First-principles data

| Crystal | System | Method | Remark | s-projected atomic spin population (PAW sphere) [electrons] | p-orbital spin population in the atom's PAW sphere [electrons] | d-orbital spin population in the atom's PAW sphere [electrons] |
|---|---|---|---|---|---|---|
| low-density amorphous InGaZnO<sub>4</sub> (5.53 g/cm³) | In atom (neighbours O at 2.07, 2.09, 2.13, 2.14 and 2.24 Å; nearest metal In at 3.01 Å; 5.65 Å from the defect) at an O vacancy (charge +1; the missing O was bonded to 3 In; nearest metals In at 1.9 Å, In at 2.0 Å, In at 2.6 Å, Ga at 2.9 Å and In at 3.1 Å) | HSE06 on r²SCAN geometries | a learned potential made the glass; this form is never the stable one in HSE06 | 0.001 | 0.000 | 0.001 |